First-principles data

Calculations on a single cobalt solute atom on a substitutional site 2.2 Å below the (110) surface of tantalum with r²SCAN+rVV10 on rescaled rev-vdW-DF2 geometries (remark: the same calculation in rev-vdW-DF2 missed its lab check on pure metals; its moment differs between functionals, so its structure may too; reference state: a lower magnetic state may have been missed) yield an E_seg (vs. equivalent site 4.6 Å deep, negative when this site is preferred) of 0.08 eV.
With r2SCAN, we obtain for Mn substituting for Ga at an IDB*-type inversion domain boundary on (10-10) in GaN [P6_3mc] (charge -1) (remark: not checked against measurements) a segregation energy at the site closest to the fault plane (negative = bound) of -0.081 eV.
Calculations on substitutional Pt on the Cu site at the maximum of the generalized stacking fault energy (GSFE) curve for 1/2[1-10] slip on the (110) plane in Cu [Fm-3m] with PBEsol on r²SCAN geometries (remark: not checked against measurements) yield a segregation energy at the site closest to the fault plane (negative = bound) of 0.176 eV and a segregation energy at the lowest-energy site near the fault (negative = bound) of 0.003 eV.
With r2SCAN, we obtain for Cd solute atom at an Rh lattice site, coherent TB on (111), in Rh [Fm-3m] (remark: not checked against measurements) a segregation energy at the site closest to the fault plane (negative = bound) of -0.070 eV.
Calculations on Zn on Ag's site at the top of the slip by 1/6[11-2] on (111) in Ag [Fm-3m] with RPBE on r²SCAN geometries (remark: not checked against measurements) yield a segregation energy at the site closest to the fault plane (negative = bound) of -0.007 eV.
With PBEsol on r²SCAN geometries, we obtain for Ir solute atom at an Ru lattice site, coherent TB on (10-12), in Ru [P6_3/mmc] (remark: not checked against measurements) a segregation energy at the smaller site in the fault plane (negative = bound) of 0.074 eV and a segregation energy at the lowest-energy site near the fault (negative = bound) of 0.017 eV.
Calculations on S in place of one Co atom 0.1 Å below the Co/Si-terminated CoSi(100) surface (S relaxes off the site) with RPBE on rescaled rev-vdW-DF2 geometries (remark: the same calculation in rev-vdW-DF2 missed its lab check on pure metals; metastable, as the impurity lies lower away from the site) yield an E_seg (vs. equivalent site 4.3 Å deep, negative when this site is preferred) of -4.49 eV.
With HSE06 on r²SCAN geometries, we obtain for Al substituting for Si at the (110) antiphase boundary in SiC [F-43m] (after sliding sideways from the ideal structure, charge -1) (remark: not checked against measurements; the reference site may not be converged) a segregation energy at the site closest to the fault plane (negative = bound) of 0.591 eV and a segregation energy at the lowest-energy site near the fault (negative = bound) of -0.050 eV.